Computed values

DFT (r2SCAN) run on Sr3MoO6 (Cmc21) finished: D_calc = 4.15 g/cc, energy above the lowest-energy combination of other phases = 122 meV/atom, cohesive energy E_c = 5.56 eV per atom
DFT (r2SCAN) run on Li3Mg8Ag (C2/m) finished: D_calc = 2.23 g/cc, energy above the lowest-energy combination of other phases = 6 meV/atom, cohesive energy E_c = 1.86 eV per atom, electronic density of states at the Fermi level N(E_F) = 0.29 per eV per atom
DFT (r2SCAN) run on Sr2Ag5Ga5 (Pmmm) finished: D_calc = 7.25 g/cc, energy above the lowest-energy combination of other phases = 51 meV/atom, cohesive energy E_c = 2.96 eV per atom, electronic density of states at the Fermi level N(E_F) = 0.35 per eV per atom
DFT (r2SCAN) run on Ni3Zn (I4/mmm) finished: D_calc = 9.09 g/cc, energy above the lowest-energy combination of other phases = 21 meV/atom, cohesive energy E_c = 3.94 eV per atom, electronic density of states at the Fermi level N(E_F) = 0.75 per eV per atom
DFT (r2SCAN) run on Ba6In2O (P21/c) finished: D_calc = 4.90 g/cc, energy above the lowest-energy combination of other phases = 23 meV/atom, cohesive energy E_c = 3.11 eV per atom, electronic density of states at the Fermi level N(E_F) = 0.78 per eV per atom
DFT (r2SCAN) run on ThB2C (R-3m) finished: D_calc = 8.89 g/cc, energy above the lowest-energy combination of other phases = -7 meV/atom, cohesive energy E_c = 7.06 eV per atom, electronic density of states at the Fermi level N(E_F) = 0.17 per eV per atom
DFT (r2SCAN) run on Cr3AlC2 (P-6m2) finished: D_calc = 5.34 g/cc, energy above the lowest-energy combination of other phases = 69 meV/atom, cohesive energy E_c = 4.90 eV per atom, electronic density of states at the Fermi level N(E_F) = 0.67 per eV per atom
DFT (r2SCAN) run on rock-salt SrO (Fm-3m) finished: D_calc = 5.01 g/cc, energy above the lowest-energy combination of other phases = -831 meV/atom, cohesive energy E_c = 5.28 eV per atom; vs experiment: density 5.1 g/cm³ (cubic, 298 K), cohesive energy 239.8 kcal/mol, or 5.199 eV per atom (atomization energy per formula unit)